Computed values

Formula, Space group, Case, Functional, Lattice parameter a [angstrom], Lattice parameter c [angstrom], Mean distance between the dopant and its 8 nearest neighbours [angstrom], Relative change in volume per atom [%]
Ru6NiAl7, R-3, "point defect Zn_Al (next to 1 Ni and 7 Ru), 1/14 substitution", r²SCAN, 11.11, 5.138, 2.574, 0.051